Calculated properties

α-alumina (space group R-3c, no. 167), complex of Hf substituting for Al and a native O interstitial, charge 0, spin 1/2, about C1 symmetry, nucleus: Al with 6 O at 1.84 to 2.00 Å, 1.84 Å from the atom with the most spin; HSE06 (remark: this charge is never the stable one; the isotropic part lacks core polarization); smallest-magnitude principal value of the ²⁷Al hyperfine tensor -13.8 MHz; intermediate-magnitude principal value of the ²⁷Al hyperfine tensor -16.8 MHz; largest-magnitude principal value of the ²⁷Al hyperfine tensor -16.8 MHz
(2×1) Ge(100) with Cl on every dimer atom, one each, etch step (*Ge)2(*GeCl)GeCl + F(g) → (*Ge)2GeClF + *GeCl• (F• breaking the Ge-Ge dimer bond), simulation cell with a 1.28 nm² cross-section parallel to the surface; r²SCAN+rVV10; r(Ge–F) for the newly formed bond, product 1.76 Å
aqueous-phase reaction Ga(OH)F(H<sub>2</sub>O)-NHGa(OH)<sub>2</sub>(H<sub>2</sub>O) + H<sub>2</sub>O<sub>2</sub> breaking the Ga-N bond but not the O-O bond of H<sub>2</sub>O<sub>2</sub> (cluster model of GaN), 1 M etchant, 3 more waters treated explicitly, bond from the metal to the incoming group forms first; r²SCAN-D4/SMD//B3LYP-D4 (remark: this method missed its lab check; the metal has fewer neighbors than in many solids, so may react far more easily than its film; the metal may hold too few waters; ωB97M-V's barriers on metals are below measured ones; forms with a further bridge, which can be much lower, were left out); effective activation Gibbs energy at 25 °C (maximum rise above the lowest preceding minimum, reactants included) 70.0 kJ/mol; log10 k (Eyring, per bond, k in s⁻¹, 25 °C, 1 M etchant) 0.5
aqueous oxidation of the Si-H bond of Si-H on the dimer of a nine-atom cage cut from Si(100) and capped with H (a cluster model of silicon) by ClO⁻, 3 more waters included explicitly, 1 mol dm⁻³ etchant, oxidation proceeds stepwise; ωB97M-V/C-PCM//B3LYP-D4 (remark: this method missed its lab check; the change with temperature is unreliable; only the oxidant's O transfer was searched, and its Cl transfer may be much faster); log10 k (Eyring, per bond, k in s⁻¹, 80 °C, 1 M etchant) -1.7
GeSe<sub>2</sub> glass, reaction Se-Se + H2S → Se-SH + H-Se of one molecule with one Se-Se bond, one selected 2.34 Å bond with a low TS, the attacked Se bonded to 1 Se and 1 Ge, the leaving Se bonded to 1 Se and 1 Ge at 102° to the bond; r²SCAN+rVV10 (remark: a learned potential made the glass); ΔE<sub>ZPE</sub> (free gas + empty glass → pre-reactive complex) 0.06 eV; change in zero-point energy on reaction (from the free molecule and the empty glass) 0.05 eV
Cu_Ti defect 0.8 Å beneath the Si/Ti-terminated (210) surface of TiSi, axes b < c < a; BEEF-vdW on rescaled rev-vdW-DF2 geometries (remark: the same calculation in rev-vdW-DF2 missed its lab check on pure metals); formation energy of substitutional Cu on the Ti site (referenced to the elemental solids) 1.97 eV; E<sub>segr</sub> from a like site at 5.1 Å depth to this site (negative if exothermic) -0.87 eV
amorphous gallium zinc oxide with an atomic Ga:Zn ratio of 1:5, Zn atom (neighbours O at 1.94, 1.96, 2.00 and 2.09 Å; nearest metal Ga at 2.86 Å; 4.67 Å from the defect) at an O vacancy with one H 2.4 Å away (charge 0; as H on metal; the missing O was bonded to 1 Ga and 3 Zn; the metals nearest to the vacant site are Ga at 1.7 Å, Zn at 2.1 Å, Zn at 2.1 Å, Zn at 2.5 Å and Ga at 3.2 Å); HSE06 on r²SCAN geometries (remark: a learned potential made the glass; this form is never the stable one in HSE06); integrated s spin density within the atom's PAW sphere 0.001 electrons; α minus β p-electron population in the atom's PAW sphere 0.001 electrons; d spin density integrated over the atom's PAW sphere 0.001 electrons
otherwise clean GaP(110) surface, reaction In(CH3)2* → InCH3* + CH3* (decomposition of an adsorbed fragment; the group's CH3 moves to a surface Ga atom that is three or more bonds from its site, and its In atom bonds to a surface Ga atom that is three or more bonds from its site) at two bonded surface atoms (Ga-CH3 and P-In(CH3)2), cell cross-section 1.25 nm² parallel to the surface; RPBE//r²SCAN+rVV10 (remark: not checked against measurements); energy of the products relative to the reactants 0.28 eV; reaction energy for forming the product at the most favourable site found -0.79 eV
aqueous reaction H3PO4 + In(OH)2(NHInF(OH)(H2O))(H2O) → P(O)(OH)2(OInF(OH)(H2O)) + In(OH)2(NH2)(H2O), undissociated solutes at 1 mol L⁻¹ in pure water, no explicit solvent molecules; ωB97M-V/SMD//B3LYP-D4 (remark: checked against only a few measurements); Gibbs free energy of reaction at 25 °C -35.9 kJ/mol; reaction electronic energy -33.6 kJ/mol
aqueous [Cu(C9H6NO)(H2O)4]⁺, octahedral, doublet, ligand bound by 1 phenolic O and 1 ring N; ligand, in any protonation state: 8-hydroxyquinolinate; B3LYP-D4/C-PCM with no outer waters; Cu–phenolic O bond length 1.955 Å; Cu–N(ring) distance 1.996 Å; shortest Cu–O(water) distance 2.055 Å; d<sub>max</sub>(Cu–OH2) 2.440 Å
monoclinic zirconia (space group P2<sub>1</sub>/c, no. 14), complex of Ga substituting for Zr and an O vacancy, charge -2, spin 1/2, on the O site with 3 Zr at a mean 2.09 Å, about C1 symmetry, nucleus: O with 3 Zr at 2.04 to 2.18 Å, 3.82 Å from the atom with the most spin; r²SCAN on HSE06 geometries (remark: in a test radical the isotropic part was over 25% off the all-electron value); ¹⁷O Fermi contact term -6.37 MHz; anisotropic ¹⁷O hyperfine coupling constant b (A∥ = a + 2b) -0.84 MHz
amorphous In-Ga-Zn oxide (In:Ga:Zn = 5:1:3), In atom (with a share of the trapped electrons; neighbours O at 2.16, 2.33, 2.41 and 2.51 Å; nearest metal In at 2.86 Å; 2.0 Å from the defect) at an O vacancy holding one H (charge -1; as H on metal; the missing O was bonded to 3 In and 1 Zn; nearest metals In at 2.0 Å, In at 2.0 Å, Zn at 2.3 Å, In at 2.5 Å and In at 3.7 Å); r2SCAN (remark: not checked against measurements; a learned potential made the glass; it may ionize in a larger cell; metals trap two of the electrons, and in HSE06 such forms are almost never as stable as charge +1; without the cell's charged background, about 0.2 eV higher per unit of positive charge; with the core hole its sign may differ); initial-state chemical shift of the In 1s binding energy from its mean in the defect-free film 0.38 eV; In 1s binding energy shift in the initial-state approximation, relative to the same atom without the defect 0.12 eV
intermetallic IrAl (space group Pm-3m, no. 221), isolated [100] wire in vacuum, 2.44 nm in diameter,, 104-atom Al<sub>52</sub>Ir<sub>52</sub> repeat unit; PBEsol on rescaled r²SCAN geometries (remark: not checked against measurements); excess energy with respect to bulk at 0 K 0.361 eV atom⁻¹; (E − E<sub>bulk</sub>)/A at 0 K (A the nominal surface area) 2.63 J m-2
wurtzite gallium nitride (space group P6<sub>3</sub>mc, no. 186), interstitial Ta atom, total spin moment of 1 μB in the +2 charge state and 0 μB in the +1 charge state, with a metastable structure in the +1 charge state; r2SCAN (remark: the same atoms are lower as another defect; one charge would lose its carrier to a band; one vibration describes it poorly; from an extrapolated curve; such values missed their lab check); S<sub>HR</sub> in charge state +1, from the geometry of charge state +2 29
molybdenum (space group Im-3m, no. 229), randomly distributed substitutional Ru on Mo sites, concentration of 6.0 per 100 host sites; r²SCAN on PBEsol geometries; N(E<sub>F</sub>) 0.70 states/(eV atom)
gaseous SiH(OSiH3), name: hydrido(siloxo)silicon; G0W0@ωB97X-D3(BJ)//ωB97X-D3(BJ); binding energy of occupied level 7, counted from the highest, with levels of like energy grouped 16.9 eV; binding energy of occupied level 8, counted from the highest, with levels of like energy grouped 19.5 eV